{"compound": "KNa₃TeO₅", "space_group": "C2/m", "method": "r2SCAN+rVV10", "net spin moment [Bohr magnetons per atom]": 0.00}
{"compound": "LiMn₂O₂(PO₄)", "space_group": "P-1", "method": "r2SCAN+U", "remark": "the magnetic order is undecided", "net spin moment [Bohr magnetons per atom]": 0.00}
{"compound": "Na₃Fe₅O₉", "space_group": "P-1", "method": "r2SCAN+U", "remark": "the magnetic order is undecided", "net spin moment [Bohr magnetons per atom]": 0.00}
{"compound": "Zr₂Al₃C₄", "space_group": "P3m1", "method": "r²SCAN", "net spin moment [Bohr magnetons per atom]": 0.00}
{"compound": "chalcopyrite copper indium telluride", "method": "HSE06+D3", "net spin moment [Bohr magnetons per atom]": 0.00}
{"compound": "Nd₄Te₃S₄", "space_group": "C2/m", "method": "PBE", "remark": "4f moments left out", "net spin moment [Bohr magnetons per atom]": 0.00}
{"compound": "NaNbB₂O₆", "space_group": "C2/c", "method": "r²SCAN", "net spin moment [Bohr magnetons per atom]": 0.00}
{"compound": "Sm2Rh2Cd", "space_group": "P4/mbm", "method": "r²SCAN", "remark": "4f moments left out", "net spin moment [Bohr magnetons per atom]": 0.00}
{"compound": "elpasolite K₂NaFeF₆", "method": "PBE", "net spin moment [Bohr magnetons per atom]": 0.00}
{"compound": "HfPtGa₅", "space_group": "P4/mmm", "method": "r²SCAN", "net spin moment [Bohr magnetons per atom]": 0.00}
{"compound": "Pr₂CoAlO₆", "space_group": "C2/m", "method": "r²SCAN", "remark": "4f moments left out", "net spin moment [Bohr magnetons per atom]": 0.00}
{"compound": "MoNi₈", "space_group": "P-31m", "method": "PBE", "net spin moment [Bohr magnetons per atom]": 0.00}
{"compound": "SrMn₂O₅", "space_group": "Cmmm", "method": "r2SCAN+U", "net spin moment [Bohr magnetons per atom]": 0.00}
{"compound": "ScSI", "space_group": "P3m1", "method": "PBE", "net spin moment [Bohr magnetons per atom]": 0.00}
{"compound": "MgRh₂As", "space_group": "Fm-3m", "method": "r2SCAN+rVV10", "net spin moment [Bohr magnetons per atom]": 0.25}
{"compound": "Cs2Co2O5", "space_group": "Aea2", "method": "r2SCAN+U", "net spin moment [Bohr magnetons per atom]": 0.00}